Calculated properties

HISS run on zinc-blende GaAs (#216), Si(Ga)-V(As), total magnetization (μB): 1 for q = +1, 0 for q = 0 (remark: one charge is never the lowest (negative U); such values missed their lab check) finished: full width at half maximum of the emission band at 0 K for electron capture at charge +1 = 0.21 eV
HISS run on cubic diamond (C), F(C) defect, total magnetization (μB): 2 for q = -1, 1 for q = -2 (remark: such values missed their lab check) finished: free-to-bound emission linewidth at 0 K (hole capture in charge state -2) = 0.18 eV
DFT-r2SCAN run on alpha-quartz SiO2 (#154), Cr(Si) defect, total magnetization (μB): 2 for q = 0, 3 for q = -1 (remark: such values missed their lab check) finished: full width at half maximum of the emission band at 0 K for electron capture at charge 0 = 0.61 eV, free-to-bound emission linewidth at 0 K (hole capture in charge state -1) = 0.62 eV
HISS run on baddeleyite-type HfO2, V(Hf) defect, total magnetization (μB): 1 for q = -3, 0 for q = -4 (remark: one charge is never the lowest (negative U); such values missed their lab check) finished: full width at half maximum of the emission band at 0 K for electron capture at charge -3 = 0.61 eV
DFT-HSE06 run on zinc-blende InP (F-43m), vacancy of P, net spin 0 μB at charge +1 and 1 μB at charge 0 (remark: one charge is never the lowest (negative U); such values missed their lab check) finished: free-to-bound emission linewidth at 0 K (hole capture in charge state 0) = 0.13 eV
DD-r2SCAN run on β-Si3N4 (P63/m), vacancy of N next to a vacancy of Si, on the N site with 3 Si neighbours at a mean 1.73 Å, net spin 2 μB at charge +1 and 1 μB at charge 0 (remark: such values missed their lab check) finished: full width at half maximum of the emission band at 0 K for electron capture at charge +1 = 0.60 eV
DFT-r2SCAN run on 4H-SiC (P63mc), interstitial W, net spin 0 μB at charge +4 and 1 μB at charge +3 (remark: an unsure charge correction; one charge would lose its carrier to a band; such values missed their lab check) finished: full width at half maximum of the emission band at 0 K for electron capture at charge +4 = 0.36 eV
DFT-r2SCAN run on zinc-blende SiGe (F-43m), S on Si's site, an ordered alloy, net spin 0 μB at charge +2 and 1 μB at charge +1 (remark: such values missed their lab check) finished: full width at half maximum of the emission band at 0 K for electron capture at charge +2 = 0.07 eV, free-to-bound emission linewidth at 0 K (hole capture in charge state +1) = 0.07 eV
DFT-HSE06 run on diamond cubic Si (#227), V(Si)-O(i), total magnetization (μB): 0 for q = 0, 1 for q = -1 (remark: such values missed their lab check) finished: free-to-bound emission linewidth at 0 K (hole capture in charge state -1) = 0.10 eV
DD-r2SCAN run on alpha-GaN, N(Ga) defect, total magnetization (μB): 1 for q = +1, 0 for q = 0 (remark: such values missed their lab check) finished: full width at half maximum of the emission band at 0 K for electron capture at charge +1 = 0.38 eV, free-to-bound emission linewidth at 0 K (hole capture in charge state 0) = 0.38 eV
DFT-HSE06 run on 3C-GaP, W(Ga) defect, total magnetization (μB): 2 for q = +1, 1 for q = 0 (remark: such values missed their lab check) finished: full width at half maximum of the emission band at 0 K for electron capture at charge +1 = 0.12 eV, free-to-bound emission linewidth at 0 K (hole capture in charge state 0) = 0.12 eV
DD-r2SCAN run on diamond-cubic Ge, C(Ge)-H(i), net magnetization 1 μB (q = 0), 0 μB (q = -1), metastable geometry for q = -1 (remark: such values missed their lab check) finished: free-to-bound emission linewidth at 0 K (hole capture in charge state -1) = 0.14 eV
DFT-HSE06 run on cubic ZnS, Sn(Zn) defect, total magnetization (μB): 1 for q = +1, 0 for q = 0 (remark: such values missed their lab check) finished: full width at half maximum of the emission band at 0 K for electron capture at charge +1 = 0.21 eV, free-to-bound emission linewidth at 0 K (hole capture in charge state 0) = 0.24 eV
DFT-r2SCAN run on rutile TiO2, Ag(Ti) defect, total magnetization (μB): 0 for q = +1, 1 for q = 0 (remark: the same atoms are lower as another defect; depends on the cell's size; such values missed their lab check) finished: full width at half maximum of the emission band at 0 K for electron capture at charge +1 = 0.54 eV
DFT-r2SCAN run on monoclinic ZrO2 (#14), Os(Zr) defect, total magnetization (μB): 3 for q = +1, 2 for q = 0 (remark: such values missed their lab check) finished: full width at half maximum of the emission band at 0 K for electron capture at charge +1 = 0.50 eV
DFT-HSE06 run on monoclinic InGaZnO4 (#10), Fe(Ga) defect, ordered cations, spin moment of 4 μB in the +1 charge state and 5 μB in the 0 charge state (remark: such values missed their lab check) finished: full width at half maximum of the emission band at 0 K for electron capture at charge +1 = 0.61 eV
DD-r2SCAN run on β-Ga2O3 (C2/m), vacancy of O, on the O site with 3 Ga neighbours at a mean 1.91 Å, net spin 0 μB at charge +2 and 1 μB at charge +1, in a metastable form at charge +2 (remark: one charge is never the lowest (negative U); one vibration describes it poorly; the host also self-traps holes; such values missed their lab check) finished: free-to-bound emission linewidth at 0 K (hole capture in charge state +1) = 0.50 eV
DFT-HSE06 run on cubic Y2O3 (#206), V(O) defect, total magnetization (μB): 0 for q = +2, 1 for q = +1 (remark: such values missed their lab check) finished: full width at half maximum of the emission band at 0 K for electron capture at charge +2 = 0.50 eV
HISS run on alpha-Al2O3 (R-3c), Cr on Al's site, net spin 2 μB at charge +1 and 3 μB at charge 0 (remark: such values missed their lab check) finished: full width at half maximum of the emission band at 0 K for electron capture at charge +1 = 0.82 eV
DFT-r2SCAN run on wurtzite AlN (P63mc), vacancy of Al, net spin 1 μB at charge -2 and 0 μB at charge -3, in a metastable form at charge -2 (remark: such values missed their lab check) finished: full width at half maximum of the emission band at 0 K for electron capture at charge -2 = 0.54 eV, free-to-bound emission linewidth at 0 K (hole capture in charge state -3) = 0.39 eV